DFT-LDA run on B19 MoIr, +1% biaxial strain in the (001) plane finished: mean density of states in a window of roughly ±0.2 eV centred on E_F = 0.674 states/eV per atom, mean Fermi velocity ⟨v_F⟩ = 5.749 10⁵ m/s
r²SCAN run on Y3Ni2Cu (space group P4/mmm) finished: mean density of states in a window of roughly ±0.2 eV centred on E_F = 0.664 states/eV per atom